First-principles data

Calculations on AlMe2Cl adsorbed on a free monolayer of WSe2 (not dissociated, surface concentration 0.66E14 cm-2) with r²SCAN+rVV10 yield a minimum Al-Se distance between adsorbate Al and surface Se of 2.90 Å and a largest Al-Cl bond length change upon adsorption of 0.025 Å.